According to r2SCAN-D4//ωB97X-D3(BJ), the gas-phase dissociative electron attachment e⁻ + WO2I2 → WOI2⁻ + O (remark: not checked against measurements) has a thermodynamic threshold energy at 0 K of 5.33 eV. At the ωB97M-V//ωB97X-D3(BJ) level, the gas-phase ion-pair formation e⁻ + Ta(NtBu)(NMe2)2 → Ta(NtBu)(NMe2)⁺ + NMe2⁻ + e⁻ (remark: not checked against measurements) shows a thermodynamic threshold energy at 0 K of 9.58 eV. At the PBE0-D3(BJ)//ωB97X-D3(BJ) level, dissociative ionization of gaseous SO2(OH) into SO(OH) + O⁺ + 2 e⁻ by electron impact (remark: not checked against measurements) shows a thermodynamic threshold energy at 0 K of 17.63 eV. According to PBE0-D3(BJ)//ωB97X-D3(BJ), the gas-phase reaction e + W(CO)(PH3) → CO⁺ + W(PH3) + 2e (remark: not checked against measurements; a ground state's spin is unsure) has a thermodynamic threshold energy at 0 K of 16.12 eV. According to CCSD(T)//ωB97X-D3(BJ), the gas-phase dissociative ionization e⁻ + CCl2I → CClI⁺ + Cl + 2 e⁻ (remark: not checked against measurements) has a thermodynamic threshold energy at 0 K of 11.50 eV. At the B2GP-PLYP-D3(BJ)//ωB97X-D3(BJ) level, the gas-phase dissociative ionization e⁻ + SiMe(NMe2)2 → SiMe(NMe2) + NMe2⁺ + 2 e⁻ (remark: not checked against measurements; a ground state's spin is unsure; the ion is taken intact, though it has a lower isomer) shows a thermodynamic threshold energy at 0 K of 11.07 eV. At the r2SCAN-D4//ωB97X-D3(BJ) level, dissociative electron attachment to gas-phase SnH2(py) yielding H⁻ and SnH(py) (py: pyridine) (remark: not checked against measurements) shows a thermodynamic threshold energy at 0 K of 1.88 eV. At the B2GP-PLYP-D3(BJ)//ωB97X-D3(BJ) level, the gas-phase dissociative ionization e⁻ + ZrHCl2 → ZrCl2 + H⁺ + 2 e⁻ (remark: not checked against measurements) shows a thermodynamic threshold energy at 0 K of 16.59 eV. According to ωB97M-V//ωB97X-D3(BJ), the gas-phase dissociative ionization e⁻ + POI → PO⁺ + I + 2 e⁻ (remark: not checked against measurements) has a thermodynamic threshold energy at 0 K of 10.55 eV. At the B2GP-PLYP-D3(BJ)//ωB97X-D3(BJ) level, the gas-phase dissociative electron attachment e⁻ + GeCp(OH) → GeCp + OH⁻ (remark: not checked against measurements) shows a thermodynamic threshold energy at 0 K of 2.59 eV. At the B2GP-PLYP-D3(BJ)//ωB97X-D3(BJ) level, dissociative electron ionisation of an isolated SiCl(SH) molecule into SiCl⁺, neutral SH and 2 outgoing electrons (remark: not checked against measurements) shows a thermodynamic threshold energy at 0 K of 10.87 eV. According to ωB97M-V//ωB97X-D3(BJ), the gas-phase dissociative electron attachment e⁻ + SH(OEt) → S(OEt)⁻ + H (remark: not checked against measurements) has a thermodynamic threshold energy at 0 K of 1.59 eV. At the ωB97M-V//ωB97X-D3(BJ) level, the gas-phase dissociative ionization e⁻ + HfF2(NMe2)2 → HfF2(NMe2)⁺ + NMe2 + 2 e⁻ (remark: not checked against measurements) shows a thermodynamic threshold energy at 0 K of 10.85 eV. According to PBE0-D3(BJ)//ωB97X-D3(BJ), dissociative ionization of gaseous SiHF2Br into SiHFBr + F⁺ + 2 e⁻ by electron impact (remark: not checked against measurements) has a thermodynamic threshold energy at 0 K of 23.91 eV. At the PBE0-D3(BJ)//ωB97X-D3(BJ) level, the FCO + F⁻ channel of DEA to gaseous COF2 (remark: not checked against measurements) shows a thermodynamic threshold energy at 0 K of 1.94 eV. At the B2GP-PLYP-D3(BJ)//ωB97X-D3(BJ) level, the gas-phase dissociative ionization e⁻ + Mo(O)EtCl → MoEtCl⁺ + O + 2 e⁻ (remark: not checked against measurements; a ground state's spin is unsure) shows a thermodynamic threshold energy at 0 K of 14.23 eV.